Simulation summary

| Formula | Symmetry | System | Method | Result | measured |
|---|---|---|---|---|---|
| BiMnGaO5 (bismuth manganese gallium oxide) | Pbam | temperature: 300 | Boltzmann equation in the hybrid HSE06 | average phonon linewidth-to-frequency ratio at 300 K from the Boltzmann transport equation with HSE06 2.81 %; coherence (tunnelling) conductivity normalised to total κ_L at 300 K (HSE06 + BTE) 19.97 % | - |
| Ti2SiTe2 | R-3m | - | optB86b-vdW | ΔE_f -0.6 eV atom⁻¹ | - |
| Sc2SCl2 | P-3m1 | - | DFT-r2SCAN | shear modulus 12 GPa; modulus of elasticity in tension 32 GPa | - |
| TaCu3Po4(211) | P-43m | - | DFT-r2SCAN | surface energy 0.4 J/m² | - |
| SnBi8Se | R-3m | - | r2SCAN+rVV10 | ΔE_f 0.0 eV atom⁻¹ | - |
| Hg2Ni3TeO8 | P4_332 | temperature: 300, mass of: Hg, mass: 112.4 | Boltzmann equation in PET-OMat, on a structure that the potential relaxed and DFT didn't, with Hg's mass set to 112.4 | phonon ⟨Γ/ω⟩ at 300 K (MLIP, BTE, modified mass for one element) 3.95 %; relative coherence contribution to the lattice thermal conductivity at 300 K (BTE, machine-learned potential, mass of one element modified) 36.77 %; 4ph share of the total scattering rate of heat-carrying phonons at 300 K (phonon BTE with an ML potential, mass substitution on one element) 12.5 %; phonon MFP at 50% κ_L accumulation at 300 K from the MLIP-based BTE with the atomic mass of one element modified 14.3 nm | - |
| MnFe3Ge2 (manganese iron germanide) | P2_1/m | - | DFT-r2SCAN | average volume per atom 13 Å³ per atom | - |
| zinc chloride (ZnCl2) | Ibam | - | HSE06+D3 | calculated minimum vertical gap between the valence and conduction bands 5.68 eV; ρ 2.94 g/cc; E_compound − E_competing phases 45 meV per atom | ZnCl2 (phase not stated): density 2.907 g/cm³ (298 K) |
| RhSiTe | Pbca | - | HSEsol | calculated E_gap 0.7 eV | - |
| HgZn2Sb3 (mercury zinc antimonide) | P2_1/c | - | DFT-r2SCAN | ΔE_f 0.0 eV atom⁻¹ | - |
| IrPSe | P213 | (100) surface | r2SCAN+rVV10 | surface energy 1.8 J/m² | - |
| MgAuGa | Pnma | (110) surface | DFT-r2SCAN | work function φ 4.1 eV | - |